Computed values

Calculations on WF$_{6}$ on bare Ge(111)-(2×2) featuring adatoms and rest atoms (coverage 0.60 per nm², intact) with r2SCAN+rVV10 yield a shortest W(adsorbate)-Ge(surface) bond length of 2.75 Å and a largest Δd(W-F) on adsorption of 0.058 Å.